First-principles data

## h-BN in P63/mmc, Be on B's site next to Mg on B's site
HSE results
remark: Be_B–Mg_B(+2) can rearrange into a lower defect
binding energy of the complex (isolated defects minus complex) for (Be_B–Mg_B)^{+2} formed from Be_B^{0} + Mg_B^{+1} + h⁺: 1.25 eV

## tetragonal KLiTe in #129, migration of the lithium interstitial, ion charge: 1, path: the easiest that leads in all three directions
r²SCAN+rVV10 on a learned potential's paths results
3D migration barrier: 0.58 eV

## rhombohedral magnesium thioaluminate (MgAl2S4) in #166, Mg_Al, at the defect's most favorable μ limit
r²SCAN+rVV10 with HSE06 band edges results
remark: further charges may be stable
defect formation energy ΔHD,q (q = +1, EF = EV): 1.18 eV
defect formation energy ΔHD,q (q = 0, EF = EV): 0.49 eV
defect formation energy ΔHD,q (q = -1, EF = EV): 1.27 eV

## cubic Cu6TaNbSe8 in #216, V_Nb
HSE results
remark: further charges may be stable
charge-state transition level (−1/0) referenced to the VBM: 0.87 eV
charge-state transition level (−1/0) under the CBM: 1.43 eV
charge-state transition level (−2/−1) referenced to the VBM: 1.60 eV
charge-state transition level (−2/−1) under the CBM: 0.70 eV

## Sr4SbAsO in I4mm, C on As's site
HSE results
charge-state transition level (+1/+2) referenced to the VBM: 0.03 eV
charge-state transition level (+1/+2) under the CBM: 1.71 eV
charge-state transition level (0/+1) referenced to the VBM: 0.56 eV
charge-state transition level (0/+1) under the CBM: 1.18 eV
charge-state transition level (−1/0) referenced to the VBM: 1.00 eV
charge-state transition level (−1/0) under the CBM: 0.74 eV

## tetragonal Sr2ZnN2 in #139, Mn_Zn
r²SCAN with HSE06 band edges results
unpaired-spin count for q = +1: 2
unpaired-spin count for q = -1: 4

## Te0.389Si2.611N4 in #176, random alloy
r²SCAN results
remark: The cell didn't keep the structure that is given, since its atoms moved up to 1.3 Å from their sites, so its values are those of a distorted form
mean bond length dav(Si–N): 1.75 Å
mean bond length dav(Te–N): 2.13 Å

## monoclinic IGZO (InGaZnO4) in #10, V_Zn–V_Zn complex, ordered alloy phase
PBE0 results
remark: v_Zn–v_Zn can rearrange into a lower defect
charge-state transition level (−3/−1) referenced to the VBM: 2.41 eV

## Sr2.5Ca1.5IrO6 in #167, random alloy
r²SCAN results
formation energy per atom: -2.5 eV/atom

## rhombohedral boron carbide, P_C, Wyck. 3a, frac. coords. 0 0 0, most defect-favoring growth limit
r²SCAN with HSE06 band edges results
defect formation energy ΔHD,q (q = +1, EF = EV): 1.70 eV
defect formation energy ΔHD,q (q = 0, EF = EV): 3.24 eV
defect formation energy ΔHD,q (q = -1, EF = EV): 6.01 eV

## orthorhombic zinc silicon nitride in #33, migration of the zinc interstitial, ion charge: 2, path: the easiest
HSE06 on a learned potential's paths results
barrier height for migration: 0.28 eV

## wurtzite aluminum nitride in #186, Li_Al–Mg_Al complex
HSE results
remark: another spin is within 0.1 eV
net spin moment at charge +1: 2 μB
net spin moment at charge 0: 3 μB

## rhodium(III) oxide(II), (001) surface, top layer a half-occupied layer of O, then O and Rh, from the bulk band edges
HSE results
ionization energy: 7.4 eV

## orthorhombic HgCd2S3 in #36, (110) surface, top layer HgCdS2, then Cd2S2
r²SCAN+rVV10 results
specific surface energy: 0.4 J/m2

## AgGa0.233In0.767O2 in R-3m, random alloy
HSE results
bandgap calculated with spin–orbit coupling (SOC): 1.65 eV
smallest direct gap among the calculated k-points: 2.67 eV
calculated band-gap bowing: 0.30 eV

## Cu2InAlS4 in I-4, In on Cu's site, site 2c at 0 0.5 0.25
HSE results
remark: further charges may be stable
charge-state transition level (0/+2) referenced to the VBM: 1.35 eV
charge-state transition level (0/+2) under the CBM: 0.71 eV